First-principles data

When Cs2ScInI6 (Fm-3m) is calculated with PET-MAD-S 1.6 (machine-learned potential), the formation energy is -1.6 eV/atom.
When Mn₂FePtPd₄ intermetallic (Pmm2) is calculated with DFT (PBEsol) (remark: not the ground state), the formation energy is -0.1 eV/atom.
We ran DFT (PBEsol) on Cs2TlMnF6 (Fm-3m) and found that its formation energy is -2.4 eV/atom.
We ran PET-OMat-S (machine-learned potential) on Cd2HgZnS4 (P3m1) (P3m1 order with 10% unlike pairs) and found that its formation energy is -0.5 eV/atom.
We ran DFT (PBE) on hafnium tantalum carbide (Hf₃TaC₄) (Pm3̄m) and found that its formation energy is -0.9 eV/atom.
We ran DFT (PBE) on SnSi₄CGe₄ (R3m) (remark: doubtful: it includes the strain energy of another functional's geometry) and found that its formation energy is 0.4 eV/atom.
When tantalum niobium nitride (TaNbN₂) (P6̄) is calculated with PET-MAD-S 1.6 (machine-learned potential), the formation energy is -1.4 eV/atom.
Measurements on CaTiO3 (perovskite, orthorhombic, Pnma) find a formation enthalpy of -1661 kJ/mol (298 K). We ran MACE-MPA-0 (machine-learned potential) on calcium titanium oxide (CaTiO₃) (Amm2) and found that its formation energy is -3.2 eV/atom.